Simulation summary

With DFT (r2SCAN), we obtain for Mn3Ir (space group P4/mmm) a states at the Fermi level of 0.37 per eV per atom. Calculations on the Y-Pd-Cu compound YPd8Cu4 (space group I4/mmm) with DFT (r2SCAN) yield a states at the Fermi level of 0.41 per eV per atom. Calculations on Ti2NiRh2CuAl2 (space group P-4m2) with DFT (r2SCAN) yield a states at the Fermi level of 0.41 per eV per atom. Calculations on the strontium manganese iridium germanide SrMnIrGe2 (space group I-4m2) with DFT (r2SCAN) yield a states at the Fermi level of 0.36 per eV per atom.